DFT results

Formula & Space group & Case & Functional & Remark & Result \\
\hline
tetragonal strontium titanium trioxide & I4/mcm, no. 140 & Os incorporated on the Ti sublattice, spin magnetic moments of 2 and 1 μB in charge states 0 and -1, respectively & r²SCAN + one-dimensional multiphonon theory with HSE06 coupling & the carrier changes its orbital on the way; depends on the cell's size; may include a distortion of the host itself; such values missed their lab check badly, and real capture can be far faster & direct multiphonon capture cross-section at 300 K (electron capture at charge 0) 2.1e-15 cm² \\
ordered Hf0.5Zr0.5O2 & Pc, no. 7 & Mg-vacancy pair (Mg_Hf–V_O), O site, 2 Hf + 1 Zr neighbours at a mean 2.11 Å, net moment 1 μB at charge +1 and 0 μB at charge 0 & HISS + one-dimensional multiphonon theory with HSE06 coupling & one charge is never the lowest (negative U); the host also self-traps holes; near or past the s-wave limit, so it only shows fast capture; such values missed their lab check badly, and real capture can be far faster & direct multiphonon capture cross-section at 300 K (hole capture at charge 0) 2.1e-14 cm² \\
GaN (gallium mononitride) & - & Mg-vacancy pair (Mg_Ga–V_Ga), spin magnetic moments of 2 and 1 μB in charge states -2 and -3, respectively & HSE06 + one-dimensional multiphonon theory & the pair isn't bound at some charges; from an extrapolated curve; other routes probably dominate; such values missed their lab check badly, and real capture can be far faster & direct multiphonon capture cross-section at 300 K (hole capture at charge -3) 2.3e-23 cm²; direct multiphonon capture cross-section at 150 K (hole capture at charge -3) 6.9e-24 cm²; direct multiphonon capture cross-section at 450 K (hole capture at charge -3) 1.7e-22 cm²; direct multiphonon capture coefficient at 300 K (hole capture at charge -3) 2.3e-16 cm³/s; activation energy of the capture cross-section near 300 K (hole capture at charge -3) 0.09 eV \\
4H-carborundum & P63mc, no. 186 & Ge-vacancy pair (Ge_Si–V_C), on a hexagonal Si lattice site and a quasi-cubic C lattice site, total spin moment 0 μB in the +2 charge state and 1 μB in the +1 charge state & HSE06 + one-dimensional multiphonon theory & the carrier changes its orbital on the way; such values missed their lab check badly, and real capture can be far faster & direct multiphonon capture cross-section at 300 K (hole capture at charge +1) 1.4e-21 cm²; direct multiphonon capture cross-section at 150 K (hole capture at charge +1) 4.6e-23 cm²; direct multiphonon capture cross-section at 450 K (hole capture at charge +1) 1.4e-20 cm²; direct multiphonon capture coefficient at 300 K (hole capture at charge +1) 1.3e-14 cm³/s; activation energy of the capture cross-section near 300 K (hole capture at charge +1) 0.14 eV \\
anatase titanium(IV) oxide & I41/amd, no. 141 & Ti vacancy, spin-polarized, total moment 2 μB at charge state 0 and 1 μB at charge state -1, not the lowest-energy structure but a metastable one at charge state 0 & r²SCAN + one-dimensional multiphonon theory with HSE06 coupling & one charge is never the lowest (negative U); one vibration describes it poorly; from an extrapolated curve; other routes probably dominate; such values missed their lab check badly, and real capture can be far faster & direct multiphonon capture cross-section at 300 K (electron capture at charge 0) 4.2e-20 cm² \\
Ge (germanium) & - & In-vacancy complex (In_Ge–V_Ge), spin magnetic moments of 1 and 0 μB in charge states 0 and -1, respectively & HSE06 + one-dimensional multiphonon theory & it has rearranged away from the named sites; a lower electronic state was found; the spin is unsure; depends on the cell's size; from an extrapolated curve; other routes probably dominate; such values missed their lab check badly, and real capture can be far faster & direct multiphonon capture cross-section at 300 K (hole capture at charge -1) 2e-15 cm²; direct multiphonon capture cross-section at 150 K (hole capture at charge -1) 7.7e-16 cm²; direct multiphonon capture cross-section at 450 K (hole capture at charge -1) 3.8e-15 cm²; direct multiphonon capture coefficient at 300 K (hole capture at charge -1) 3.8e-08 cm³/s; activation energy of the capture cross-section near 300 K (hole capture at charge -1) 0.04 eV \\
monoclinic gallium sesquioxide & - & Li-vacancy pair (Li_Ga–V_O), mean bond lengths 1.84 Å to the 4 O neighbours of the Ga site and 1.91 Å to the 3 Ga neighbours of the O site, net magnetization 1 μB at charge +1 and 0 μB at charge 0 & DD-r²SCAN + one-dimensional multiphonon theory with HSE06 coupling & the host also self-traps holes; from an extrapolated curve; such values missed their lab check badly, and real capture can be far faster & direct multiphonon capture cross-section at 300 K (hole capture at charge 0) 3.1e-15 cm² \\
beta-trisilicon tetranitride & - & C-H pair (C_N–H_i), N site with Si coordination number 3 and average bond distance 1.74 Å, supercell moment 1 μB for charge -1, 0 μB for charge -2, metastable atomic arrangement for charge -2 & r²SCAN + one-dimensional multiphonon theory with HSE06 coupling & one charge is never the lowest (negative U); the pair isn't bound at some charges; from an extrapolated curve; other routes probably dominate; such values missed their lab check badly, and real capture can be far faster & direct multiphonon capture cross-section at 300 K (hole capture at charge -2) 3.1e-23 cm² \\
baddeleyite-type hafnium(IV) oxide & - & interstitial W atom, spin magnetic moments of 1 and 0 μB in charge states -3 and -4, respectively & HSE06 + one-dimensional multiphonon theory & one charge is never the lowest (negative U); the repulsion is overstated; such values missed their lab check badly, and real capture can be far faster & direct multiphonon capture cross-section at 300 K (electron capture at charge -3) 8.4e-23 cm²; direct multiphonon capture cross-section at 450 K (electron capture at charge -3) 2.4e-21 cm²; direct multiphonon capture coefficient at 300 K (electron capture at charge -3) 7.9e-16 cm³/s; activation energy of the capture cross-section near 300 K (electron capture at charge -3) 0.24 eV \\
baddeleyite (zirconium(IV) oxide) & - & C incorporated on the O sublattice, O site with Zr coordination number 3 and average bond distance 2.09 Å, supercell moment 1 μB for charge +5, 0 μB for charge +4, metastable atomic arrangement for charge +5 & HSE06 + one-dimensional multiphonon theory & it has rearranged away from the named sites; one charge is never the lowest (negative U); one vibration describes it poorly; the host also self-traps holes; the repulsion is overstated; such values missed their lab check badly, and real capture can be far faster & direct multiphonon capture cross-section at 300 K (hole capture at charge +4) 2.4e-24 cm²; direct multiphonon capture cross-section at 450 K (hole capture at charge +4) 1e-22 cm²; direct multiphonon capture coefficient at 300 K (hole capture at charge +4) 1.5e-17 cm³/s \\
rutile GeO2 & P42/mnm & Cr on Ge's site, net spin 2 μB at charge 0 and 3 μB at charge -1 & r²SCAN + one-dimensional multiphonon theory with HSE06 coupling & from an extrapolated curve; other routes probably dominate; such values missed their lab check badly, and real capture can be far faster & direct multiphonon capture cross-section at 300 K (hole capture at charge -1) 1.1e-14 cm² \\
Si (elemental silicon) & - & Pt-C pair (Pt_Si–C_i), spin-polarized, total moment 1 μB at charge state +1 and 0 μB at charge state 0, not the lowest-energy structure but a metastable one at charge state 0 & r²SCAN + one-dimensional multiphonon theory with HSE06 coupling & the same atoms are lower as another defect; a lower electronic state was found; other routes probably dominate; such values missed their lab check badly, and real capture can be far faster & direct multiphonon capture cross-section at 300 K (hole capture at charge 0) 1.7e-17 cm² \\
zinc-blende InP & F-43m & As on In's site, net spin 0 μB at charge +2 and 1 μB at charge +1 & HISS + one-dimensional multiphonon theory with HSE06 coupling & other routes probably dominate; such values missed their lab check badly, and real capture can be far faster & direct multiphonon capture cross-section at 300 K (hole capture at charge +1) 1.4e-21 cm² \\
alpha-Al2O3 & R-3c & Hg on Al's site, net spin 1 μB at charge +2 and 2 μB at charge +1 & HISS + one-dimensional multiphonon theory with HSE06 coupling & the carrier changes its orbital on the way; from an extrapolated curve; other routes probably dominate; depends on where the coupling is taken; such values missed their lab check badly, and real capture can be far faster & direct multiphonon capture cross-section at 300 K (hole capture at charge +1) 2e-21 cm² \\
wurtzite beryllium monoxide & - & O vacancy, spin magnetic moments of 1 and 0 μB in charge states +1 and 0, respectively & r²SCAN + one-dimensional multiphonon theory with HSE06 coupling & other routes probably dominate; such values missed their lab check badly, and real capture can be far faster & direct multiphonon capture cross-section at 300 K (electron capture at charge +1) 2.2e-23 cm² \\
hexagonal boron nitride & - & N antisite on the B site, spin magnetic moments of 1 and 0 μB in charge states +1 and 0, respectively & r²SCAN + one-dimensional multiphonon theory with HSE06 coupling & from an extrapolated curve; such values missed their lab check badly, and real capture can be far faster & direct multiphonon capture cross-section at 300 K (hole capture at charge 0) 8.7e-18 cm² \\